Computed values

crystal & symmetry & case & functional & remark & result \\
\hline
SiMe(NMe2)3 adsorbed on bare Cu(111) & - & coverage 1.14 per nm², intact & r2SCAN+rVV10 & - & net Bader charge on the adsorbate 0.01 e; work function change on adsorption -2.06 eV \\
wurtzite CdS & P63mc, #186 & F interstitial & DD-RSH-CAM & a lower state may be missing; this method missed its lab check & transition level above valence band (+1/-1) 0.90 eV; transition level below conduction band (+1/-1) 1.91 eV \\
Ru & P63/mmc, #194 & freestanding 0.43-nm-thick (0001)-oriented thin film, 2-atomic-layer-thick film & PBEsol on rescaled r2SCAN geometries & - & density of states at the Fermi level 1.05 states/(eV atom) \\
reaction Al(C2H5)(EtCp)* → Al(EtCp)* + C2H5* on Al/Ni-terminated NiAl(110) & - & - & rev-vdW-DF2 & this method missed its lab check & activation barrier from the adsorbed reactant 0.24 eV \\
In-doped wurtzite Ga0.75Sc0.25N with In on 2.08% of cation sites & - & fully relaxed, single Ga35Sc12InN48 SQS, single domain & HSE & not checked against measurements & piezoelectric constant e33 1.44 C/m²; piezoelectric constant e31 -0.49 C/m²; piezoelectric constant e15 -0.26 C/m²; piezoelectric constant e31,f of a clamped film -1.12 C/m² \\
phosphosilicate glass with one P to eight Si (modelled as Si32P4O74) & - & one Ne atom & PBE0-D3(BJ) on r2SCAN+rVV10 geometries & not checked against measurements; the glass is a bond-switching model & solution energy at the lowest site (from the free gas, negative if bound, median over 5 cells) -0.08 eV \\
the gas-phase dissociation Y(OH)2⁻ → Y(OH) + OH⁻ & - & - & ωB97M-V//ωB97X-D3(BJ) & not checked against measurements & dissociation energy at 0 K 3.90 eV \\
a-HfO2 slab with 6.7 surface OH per nm² & - & reaction Zr(NMe2)4 → ZrC8H24N4(H)* (in which the surface's O-H bond parts, with what it took from the surface in brackets; Zr(NMe2)4 = tetrakis(dimethylamido)zirconium), 1.19 nm² surface unit cell & r2SCAN+rVV10 & this method missed its lab check on barriers; from a constrained structure, not a true saddle; one patch of a glass that a learned potential made & transition-state energy (relative to the separated reactants) -2.43 eV \\
the gas-phase reaction SeCl(OEt) → SeCl + OEt & - & - & a collision-limit estimate on r2SCAN-D4//PBE0-D3(BJ) & not checked against measurements & log10 of an upper bound on the high-pressure rate constant in s⁻¹ (200 °C) -5.2; log10 of an upper bound on the high-pressure rate constant in s⁻¹ (300 °C) -1.1; log10 of an upper bound on the high-pressure rate constant in s⁻¹ (400 °C) 1.9 \\
a-InGaZnO4 at a low density of 5.24 g/cm³ & - & Ga atom (bonded to 4 O at 1.82 to 1.88 Å), quenched sample no. 6, free of defects & r2SCAN with semicore states & such values missed their lab check; a learned potential made the glass & quadrupole coupling C_Q of ⁷¹Ga 12.0 MHz \\
Si-substituted ZrO2 (monoclinic, P21/c) with a Si cation fraction of 6.25% & - & polar-phase (001) in-plane lattice, ε_∥ = +3%, this phase in its lowest-energy epitaxial orientation, single quasirandom Zr30Si2O64 supercell & r²SCAN & not checked against measurements & shortest edge of the pseudocubic cell 5.133 Å; middle edge of the pseudocubic cell 5.211 Å; longest edge of the pseudocubic cell 5.488 Å \\
ZrO2 & Pca21 & interstitial Ti & r²SCAN & - & Bader charge of the Ti atom (defect charge +4) 2.25 e; Bader charge of the Ti atom (defect charge +3) 1.97 e; Bader charge of the Ti atom (defect charge +2) 1.68 e; Bader charge of the Ti atom (defect charge +1) 1.48 e; Bader charge of the Ti atom (defect charge 0) 1.26 e \\
a Si dangling bond (backed by three C) near the interface of nitrided SiO2 on the polar faces of 4H-SiC & - & 0.7 Å into the 4H-SiC from interface 1, the Si face, (0001), of 4H-SiC against nitrided SiO2, Fermi level at the VBM of 4H-SiC, against H2 molecules & HSE & one site in one model; not checked against measurements & formation energy from the H-passivated site (charge +1) 0.05 eV; formation energy from the H-passivated site (charge 0) 1.59 eV; formation energy from the H-passivated site (charge -1) 4.42 eV \\
beta-Si3N4 & P63/m, #176 & C-on-Si substitution, charge +1, spin 1/2, about Cs symmetry, nucleus: N with 3 Si at 1.73 Å, 2.8 Å from the atom with the most spin, mean of 2 alike & DD-PBE0 on HSE06 geometries & - & isotropic ¹⁴N hyperfine coupling a 1.26 MHz; axial ¹⁴N hyperfine coupling b (A∥ = a + 2b) 1.11 MHz; quadrupole coupling eQVzz/h of ¹⁴N -2.32 MHz; net spin on the atom (in its Voronoi cell) 0.015 electrons \\
zinc-blende InAs & - & Se-on-As substitution & r2SCAN+rVV10 & - & Bader charge of the Se atom (defect charge +1) -0.86 e \\
reactant adduct in the vapor-phase ligand-exchange step AlH(CH3)2 + Al(C2H5)3 → AlH(C2H5)(CH3) + Al(C2H5)2(CH3) & - & multiplicity: singlet & PBE0-D3(BJ)//ωB97X-D3(BJ) & not checked against measurements & enthalpy at 298 K relative to the separated reactants -127.6 kJ/mol \\
amorphous phase of In-Ga-Zn-O with 1:1:2 cation stoichiometry & - & O atom (bonded to 1 Ga and 3 Zn at 1.93 to 2.04 Å), quenched sample no. 2, free of defects & r²SCAN & such values missed their lab check; a learned potential made the glass & quadrupole coupling C_Q of ¹⁷O 2.54 MHz; field-gradient asymmetry η 0.73 \\
gaseous Mo(C2H4)(CO)2 & - & name: dicarbonyl(ethylene)molybdenum & ωB97M-V//ωB97X-D3(BJ) & - & ground-state spin multiplicity 1 \\
otherwise H-covered Si(110) & - & band of the Si-H stretch of SiH bonded to Ge and two Si (one mode per cell) at the reacting site after the step SiH2Cl* → SiH* + HCl(g) (at two bonded surface atoms (Ge-SiH2Cl and Ge-H)), 1.3 nm² cell & rev-vdW-DF2 & not checked against measurements; the product may have lower forms & infrared intensity (per cell, field normal to the surface) 7.5 km/mol \\
α-cristobalite SiO2(101) with 4.9 single silanols per nm² & - & N atom (in C7H12HfNO2; bonded to 2 C and Hf; accepting an H bond from O) of the adsorbed product of the step O-Hf(C5H5)(NMe2)2* + H2O2 → O-Hf(C5H5)(NMe2)(OOH)* + HNMe2 (earlier: HfCp(NMe2)3 binds at O-H and loses NMe2 as HNMe2), coverage 0.61 per nm² & PBEsol ΔSCF on r2SCAN+rVV10 geometries & its lab check passed, but had no case like this; the product may have lower forms & core-level N 1s binding energy (from the vacuum level of the adsorbate-free surface, calibrated to one measured line) 403.40 eV \\
polar orthorhombic (Pca21) ZrO2 with C on 6.25% of the cation sites & - & stress-free, one quasi-random Zr30C2O64 cell & r2SCAN+rVV10 & - & density 5.790 g/cm³; effective polar phonon frequency 313 cm-1 \\
gaseous AlMe2(CF3)⁺ & - & doublet, cation of: dimethyl(trifluoromethyl)aluminium & ωB97X-D3(BJ) & - & zero-point energy 2.324 eV \\
Si36F8O68 model of FSG (SiOF) containing 7 atom % F & - & one HF molecule, energetically preferred site in one glass model, centered 2.54 Å from the nearest atom of the unperturbed network, closest approach H–F at 1.69 Å & PBE0-D3(BJ) on r2SCAN+rVV10 geometries & not checked against measurements; the glass is a bond-switching model & solution energy (from the free gas, negative if bound) -0.36 eV \\
non-crystalline Ga-Zn oxide of metal composition Ga:Zn = 5:1 & - & O atom (bonded to 2 Ga and 1 Zn; to 3 Ga and 1 Zn without the defect; 2.51 Å from the defect) at an O vacancy holding two H (charge +2; as one H on metal and a hydroxyl; the missing O was bonded to 2 Ga and 2 Zn; nearest metals Ga at 1.8 Å, Zn at 2.2 Å, Ga at 2.3 Å, Zn at 2.5 Å and Ga at 3.2 Å) & r²SCAN & not checked against measurements; a learned potential made the glass; without the cell's charged background, about 0.2 eV higher per unit of positive charge; with the core hole its sign may differ & initial-state O 1s binding-energy shift (relative to its element's mean in the defect-free film) -0.11 eV; initial-state O 1s binding-energy shift (relative to the same atom without the defect) -0.20 eV \\
zinc-blende SiC & - & Ir-on-Si substitution, μ_i = μ_i(pure element) for every species & rev-vdW-DF2 with HSE06 band edges & not checked against measurements & formation energy with Fermi level in mid gap 3.88 eV; most stable charge with Fermi level in mid gap 1 e \\
gas-phase reaction NbF4(NMe2) → NbF4 + NMe2 & - & - & PBE0-D3(BJ) & not checked against measurements & bond dissociation enthalpy at 298 K 288.7 kJ/mol; reaction entropy at 298 K and 1 bar 182 J/(mol K) \\
gaseous GaBr2⁻ & - & anion of: gallium dibromide & ωB97M-V//ωB97X-D3(BJ) & - & ground-state spin multiplicity 1 \\
RuAl & Pm-3m, #221 & sulfur trapped by the ruthenium vacancy, 7 Ru and 4 Al around S, with one Al hop giving V_Al + Al_Ru & r2SCAN+rVV10 on rescaled r2SCAN geometries & not checked against measurements & binding energy of interstitial S to the vacancy (positive if they attract, without zero-point energy) 3.50 eV; binding energy of interstitial S to the vacancy (positive if they attract, with zero-point energy from r2SCAN) 3.54 eV \\
gas-phase reaction GaCl(NMe2)2 → GaCl(NMe2) + NMe2 & - & - & r2SCAN-D4//PBE0-D3(BJ) & not checked against measurements & bond dissociation enthalpy at 298 K 275.4 kJ/mol \\
gaseous AlF2I & - & name: difluoroiodoaluminium & CCSD(T)//ωB97X-D3(BJ) & not checked against measurements & vertical electron affinity 0.19 eV; adiabatic electron affinity 1.26 eV; anion vertical detachment energy 2.39 eV \\
bare TiN(100) surface versus an amorphous SiO2 surface with 4.1 OH per nm² & - & initial uptake of MoCl5 after the inhibitor butanal (100 Pa; a full layer wherever it stays), precursor pressure of 10 Pa & transition-state theory on rev-vdW-DF2//r2SCAN+rVV10 (no better than guessing on published processes) & this method missed its lab check on sticking probabilities; first steps on ideal surfaces, not a film's selectivity; one patch of a glass that a learned potential made; the limits are for a further step that takes 1 s or no time; the slab has a lower form; this approach missed its lab check on selectivity; uptake on SiO2 may be too low; uptake on TiN(100) is rough & lower limit of log10 of the uptake rate on TiN(100) over that on SiO2 (250 °C) -10.1; lower limit of log10 of the uptake rate on TiN(100) over that on SiO2 (400 °C) -7.9; lower limit of log10 of the uptake rate on TiN(100) over that on SiO2 (550 °C) -6.5; upper limit of log10 of the uptake rate on TiN(100) over that on SiO2 (250 °C) -1.7; upper limit of log10 of the uptake rate on TiN(100) over that on SiO2 (400 °C) -1.7; upper limit of log10 of the uptake rate on TiN(100) over that on SiO2 (550 °C) -1.7 \\
Si3Ge (space group P-4m2) with 12.5% of the Ge atoms replaced by Sn (1.5×10²¹ cm⁻³) & - & atomically ordered alloy, neutral dopants on a regular lattice, r2SCAN cell of the dopant-free crystal, SOC off & LAK on r2SCAN geometries & not checked against measurements & shift of the valence band edge on doping (aligned at the host's cores) 0.061 eV; spectral weight kept by the valence band edge 97 %; share of the valence band edge on Sn 7.5 %; shift of the conduction band edge on doping (aligned at the host's cores) -0.014 eV; spectral weight kept by the conduction band edge 98 %; share of the conduction band edge on Sn 6.0 % \\